First-principles data

BEEF-vdW on rescaled rev-vdW-DF2 geometries run on substitutional H impurity at a lattice site 1.2 Å beneath the (110) surface of Cu, vacancy formation included, H at the side of the vacancy (remark: the same calculation in rev-vdW-DF2 missed its lab check on pure metals; metastable, as a structure with a displaced host atom lies lower) finished: H-for-Cu substitution energy vs. ½ H₂(g) and bulk Cu = 0.91 eV, impurity segregation energy, E(this site) − E(same site type 3.7 Å deep) = -0.50 eV